Calculated properties

A Zn atom (bonded to 4 O; 2.50 Å from the defect) at interstitial H (charge +1; as a hydroxyl; nearest metals Zn at 2.4 Å, Zn at 2.5 Å, Zn at 2.6 Å, In at 2.7 Å and Zn at 2.9 Å) in InGaZnO4 in the amorphous phase was studied in LAK on r2SCAN geometries (remark: such values missed their lab check; a learned potential made the glass; includes a lasting rearrangement of the glass), where its ⁶⁷Zn C_Q equals -19.0 MHz.

Within HSE06 on r2SCAN geometries, a Zn atom (bonded to 5 O; 3.51 Å from the defect) at an O vacancy (charge +2; the missing O was bonded to 2 In and 2 Zn; nearest metals Zn at 2.0 Å, In at 2.4 Å, In at 2.4 Å, Zn at 3.0 Å and Ga at 3.4 Å) in amorphous indium gallium zinc oxide with an atomic ratio of In:Ga:Zn = 1:1:2 (remark: such values missed their lab check; a learned potential made the glass; includes a lasting rearrangement of the glass) is found to have a ⁶⁷Zn C_Q of -21.7 MHz.

Within r2SCAN meta-GGA, a Zn atom (bonded to 3 O; 3.01 Å from the defect) at interstitial H (charge +1; as a hydroxyl; nearest metals Zn at 2.3 Å, In at 2.6 Å, In at 2.7 Å, In at 2.7 Å and Zn at 3.0 Å) in amorphous indium gallium zinc oxide with an atomic ratio of In:Ga:Zn = 5:1:3 (remark: such values missed their lab check; a learned potential made the glass) is found to have a ⁶⁷Zn C_Q of 54.7 MHz and a η (EFG) of 0.37.

Within HSE06 on r2SCAN geometries, a Zn atom (bonded to 4 O; to 5 O without the defect; 2.54 Å from the defect) at interstitial H (charge -1; as H on metal; nearest metals Ga at 1.5 Å, In at 2.3 Å, Zn at 2.5 Å, Zn at 2.5 Å and Zn at 3.1 Å) in amorphous indium gallium zinc oxide with an atomic ratio of In:Ga:Zn = 1:1:4 (remark: such values missed their lab check; a learned potential made the glass; usually not the lowest form at this charge; includes a lasting rearrangement of the glass) is found to have a ⁶⁷Zn C_Q of 36.1 MHz.

Within HSE06 on r2SCAN geometries, a Zn atom (bonded to 3 O; to 4 O without the defect; 2.94 Å from the defect) at interstitial H (charge -1; as a hydroxyl; nearest metals Ga at 2.4 Å, In at 2.7 Å, In at 2.9 Å, Zn at 2.9 Å and In at 3.1 Å) in amorphous indium gallium zinc oxide with an atomic ratio of In:Ga:Zn = 2:1:1 (remark: such values missed their lab check; a learned potential made the glass; the structure isn't a minimum in HSE06; it may ionize in a larger cell; metals trap two of the electrons, and in HSE06 such forms are almost never as stable as charge +1; includes a lasting rearrangement of the glass; the sign means little, as η is near 1) is found to have a ⁶⁷Zn C_Q of 14.6 MHz.

Within r2SCAN meta-GGA, a Zn atom (bonded to 4 O; 3.37 Å from the defect) at an O vacancy holding one H (charge -1; as H on metal; the missing O was bonded to 1 In, 1 Ga and 1 Zn; nearest metals Ga at 2.1 Å, Zn at 2.3 Å, Zn at 3.1 Å, In at 3.4 Å and Zn at 3.5 Å) in amorphous indium gallium zinc oxide with an atomic ratio of In:Ga:Zn = 1:3:6 (remark: such values missed their lab check; a learned potential made the glass; it may ionize in a larger cell; metals trap two of the electrons, and in HSE06 such forms are almost never as stable as charge +1) is found to have a ⁶⁷Zn C_Q of -14.0 MHz and a η (EFG) of 0.57.

A Zn atom (bonded to 4 O; 2.70 Å from the defect) at interstitial H (charge -1; as H on metal; nearest metals Ga at 1.7 Å, Zn at 1.7 Å, Ga at 2.5 Å, Zn at 2.7 Å and Ga at 3.0 Å) in amorphous In-Ga-Zn oxide (In:Ga:Zn = 1:2:1) was studied in LAK on r2SCAN geometries (remark: such values missed their lab check; a learned potential made the glass; usually not the lowest form at this charge; includes a lasting rearrangement of the glass; the sign means little, as η is near 1), where its ⁶⁷Zn C_Q equals 22.3 MHz.

Within r2SCAN meta-GGA, a Zn atom (bonded to 4 O; 3.27 Å from the defect) at an O vacancy holding one H (charge +1; as H on metal; the missing O was bonded to 2 Ga and 1 Zn; nearest metals Ga at 1.7 Å, Zn at 2.9 Å, Ga at 3.0 Å, Zn at 3.4 Å and Zn at 3.4 Å) in amorphous Ga-Zn oxide (Ga:Zn = 1:2) (remark: such values missed their lab check; a learned potential made the glass) is found to have a ⁶⁷Zn C_Q of 17.3 MHz and a η (EFG) of 0.70.

A Zn atom (neighbours O at 1.94, 1.99 and 2.14 Å; H at 1.58 Å; nearest metal Zn at 2.77 Å; 1.58 Å from the defect) at an O vacancy holding one H (charge -1; as H on metal; the missing O was bonded to 2 In and 2 Zn; nearest metals Zn at 1.8 Å, In at 2.0 Å, Zn at 2.3 Å, In at 2.7 Å and In at 3.7 Å) in amorphous indium gallium zinc oxide with an atomic ratio of In:Ga:Zn = 5:1:6 was studied in LAK on r2SCAN geometries (remark: such values missed their lab check; a learned potential made the glass; it may ionize in a larger cell; metals trap two of the electrons, and in HSE06 such forms are almost never as stable as charge +1), where its ⁶⁷Zn C_Q equals 24.5 MHz and its η (EFG) equals 0.65.

A Zn atom (bonded to 4 O; 2.39 Å from the defect) at interstitial H (charge -1; as a hydroxyl; nearest metals Zn at 2.4 Å, Zn at 2.5 Å, In at 2.6 Å, Zn at 2.7 Å and In at 2.9 Å) in amorphous indium zinc oxide with an atomic In:Zn ratio of 1:5 was studied in r2SCAN meta-GGA (remark: such values missed their lab check; a learned potential made the glass; it may ionize in a larger cell; metals trap two of the electrons, and in HSE06 such forms are almost never as stable as charge +1), where its ⁶⁷Zn C_Q equals 15.6 MHz and its η (EFG) equals 0.70.

Within HSE06 on r2SCAN geometries, a Zn atom (bonded to 4 O; 2.41 Å from the defect) at interstitial H (charge -1; as a hydroxyl; nearest metals Ga at 2.4 Å, Zn at 2.4 Å, Ga at 2.7 Å, Ga at 2.9 Å and Ga at 2.9 Å) in amorphous gallium zinc oxide with an atomic Ga:Zn ratio of 2:1 (remark: such values missed their lab check; a learned potential made the glass; metals trap two of the electrons, and in HSE06 such forms are almost never as stable as charge +1; includes a lasting rearrangement of the glass) is found to have a ⁶⁷Zn C_Q of 18.1 MHz.

Within LAK on r2SCAN geometries, a Zn atom (bonded to 4 O at 1.96 to 2.17 Å) in amorphous In-Zn oxide (In:Zn = 1:3) (defect-free, quenched sample 4) (remark: such values missed their lab check; a learned potential made the glass) is found to have a ⁶⁷Zn C_Q of 24.5 MHz.

Within LAK on r2SCAN geometries, a Zn atom (bonded to 4 O; 3.96 Å from the defect) at an O vacancy holding one H (charge +1; as H on metal; the missing O was bonded to 3 Ga and 1 Zn; nearest metals Ga at 1.8 Å, Ga at 2.2 Å, Ga at 2.3 Å, Zn at 2.3 Å and Ga at 2.9 Å) in amorphous indium gallium zinc oxide with an atomic ratio of In:Ga:Zn = 1:3:2 (remark: such values missed their lab check; a learned potential made the glass) is found to have a ⁶⁷Zn C_Q of 23.4 MHz.

A Zn atom (bonded to 4 O; 2.95 Å from the defect) at interstitial H (charge -1; as H on metal; nearest metals Ga at 1.6 Å, Zn at 2.0 Å, Zn at 2.8 Å, Zn at 2.9 Å and Zn at 3.1 Å) in amorphous Ga-Zn oxide (Ga:Zn = 1:5) was studied in HSE06 on r2SCAN geometries (remark: such values missed their lab check; a learned potential made the glass; usually not the lowest form at this charge; includes a lasting rearrangement of the glass), where its ⁶⁷Zn C_Q equals -9.6 MHz.

Within LAK on r2SCAN geometries, a Zn atom (bonded to 4 O; 3.19 Å from the defect) at interstitial H (charge +1; as a hydroxyl; nearest metals Zn at 2.3 Å, In at 2.3 Å, Zn at 2.4 Å, Ga at 2.7 Å and Zn at 3.0 Å) in amorphous indium gallium zinc oxide with an atomic ratio of In:Ga:Zn = 2:1:3 (remark: such values missed their lab check; a learned potential made the glass) is found to have a ⁶⁷Zn C_Q of 32.7 MHz.

A Zn atom (bonded to 4 O; 3.23 Å from the defect) at an O vacancy holding one H (charge -1; as H on metal; the missing O was bonded to 3 In and 1 Zn; nearest metals Zn at 1.7 Å, In at 2.1 Å, In at 2.4 Å, In at 2.5 Å and In at 3.5 Å) in amorphous indium gallium zinc oxide with an atomic ratio of In:Ga:Zn = 3:1:2 was studied in r2SCAN meta-GGA (remark: such values missed their lab check; a learned potential made the glass; it may ionize in a larger cell; metals trap two of the electrons, and in HSE06 such forms are almost never as stable as charge +1), where its ⁶⁷Zn C_Q equals 27.2 MHz and its η (EFG) equals 0.13.